Computed values

## gas-phase reaction NbCl2 → NbCl + Cl
a collision-limit estimate on PBE0-D3(BJ) results
remark: not checked against measurements
maximum possible log10 k∞ at 200 °C, k∞ in s⁻¹: -37.3
maximum possible log10 k∞ at 300 °C, k∞ in s⁻¹: -27.9
maximum possible log10 k∞ at 400 °C, k∞ in s⁻¹: -21.4

## the gas-phase reaction SiCl3(OSiH3) → SiCl3 + OSiH3
a collision-limit estimate on ωB97M(2)//PBE0-D3(BJ) results
remark: not checked against measurements
maximum possible log10 k∞ at 200 °C, k∞ in s⁻¹: -43.7
maximum possible log10 k∞ at 300 °C, k∞ in s⁻¹: -32.8
maximum possible log10 k∞ at 400 °C, k∞ in s⁻¹: -25.1

## gas-phase reaction Te(SiH3)Cl → TeCl + SiH3
a collision-limit estimate on ωB97M(2)//PBE0-D3(BJ) results
remark: not checked against measurements; spin-orbit coupling is treated only roughly
maximum possible log10 k∞ at 200 °C, k∞ in s⁻¹: -10.6
maximum possible log10 k∞ at 300 °C, k∞ in s⁻¹: -5.8
maximum possible log10 k∞ at 400 °C, k∞ in s⁻¹: -2.4

## gas-phase reaction GaH3(SMe2) → GaH3 + Me2S
a collision-limit estimate on r2SCAN-D4//PBE0-D3(BJ) results
remark: not checked against measurements
maximum possible log10 k∞ at 200 °C, k∞ in s⁻¹: 7.6
maximum possible log10 k∞ at 300 °C, k∞ in s⁻¹: 9.2
maximum possible log10 k∞ at 400 °C, k∞ in s⁻¹: 10.3

## gas-phase reaction Sn(C5Me5)2 → Sn(C5Me5) + C5Me5
a collision-limit estimate on PBE0-D3(BJ) results
remark: not checked against measurements
maximum possible log10 k∞ at 200 °C, k∞ in s⁻¹: -4.6
maximum possible log10 k∞ at 300 °C, k∞ in s⁻¹: -0.1
maximum possible log10 k∞ at 400 °C, k∞ in s⁻¹: 3.0

## gas-phase reaction Co(CO)2(NO)(PH3) → Co(CO)2(NO) + PH3
a collision-limit estimate on PBE0-D3(BJ) results
remark: not checked against measurements; the functionals disagree widely
maximum possible log10 k∞ at 200 °C, k∞ in s⁻¹: 4.6
maximum possible log10 k∞ at 300 °C, k∞ in s⁻¹: 7.0
maximum possible log10 k∞ at 400 °C, k∞ in s⁻¹: 8.6

## gas-phase reaction ZrCl(NH2)3 → Zr(NH2)3 + Cl
a collision-limit estimate on PBE0-D3(BJ) results
remark: not checked against measurements
maximum possible log10 k∞ at 200 °C, k∞ in s⁻¹: -38.8
maximum possible log10 k∞ at 300 °C, k∞ in s⁻¹: -29.2
maximum possible log10 k∞ at 400 °C, k∞ in s⁻¹: -22.4

## gas-phase reaction MoO2(NH2)2 → MoO2(NH2) + NH2
a collision-limit estimate on CCSD(T)//PBE0-D3(BJ) results
remark: not checked against measurements
maximum possible log10 k∞ at 200 °C, k∞ in s⁻¹: -21.5
maximum possible log10 k∞ at 300 °C, k∞ in s⁻¹: -14.6
maximum possible log10 k∞ at 400 °C, k∞ in s⁻¹: -9.7

## the gas-phase reaction YCl2(OSiMe3) → YCl2 + OSiMe3
a collision-limit estimate on ωB97M(2)//PBE0-D3(BJ) results
remark: not checked against measurements
maximum possible log10 k∞ at 200 °C, k∞ in s⁻¹: -43.5
maximum possible log10 k∞ at 300 °C, k∞ in s⁻¹: -32.6
maximum possible log10 k∞ at 400 °C, k∞ in s⁻¹: -25.0

## gas-phase reaction InH2Et → InH2 + Et
a collision-limit estimate on ωB97M(2)//PBE0-D3(BJ) results
remark: not checked against measurements
maximum possible log10 k∞ at 200 °C, k∞ in s⁻¹: -9.2
maximum possible log10 k∞ at 300 °C, k∞ in s⁻¹: -4.4
maximum possible log10 k∞ at 400 °C, k∞ in s⁻¹: -1.0

## the gas-phase reaction Rh(allyl)(C2H4)2 → Rh(allyl)(C2H4) + C2H4
a collision-limit estimate on CCSD(T)//PBE0-D3(BJ) results
remark: not checked against measurements
maximum possible log10 k∞ at 200 °C, k∞ in s⁻¹: 4.5
maximum possible log10 k∞ at 300 °C, k∞ in s⁻¹: 7.0
maximum possible log10 k∞ at 400 °C, k∞ in s⁻¹: 8.6

## gas-phase reaction TaFCl4 → TaFCl3 + Cl
a collision-limit estimate on r2SCAN-D4//PBE0-D3(BJ) results
remark: not checked against measurements
maximum possible log10 k∞ at 200 °C, k∞ in s⁻¹: -24.6
maximum possible log10 k∞ at 300 °C, k∞ in s⁻¹: -17.2
maximum possible log10 k∞ at 400 °C, k∞ in s⁻¹: -12.0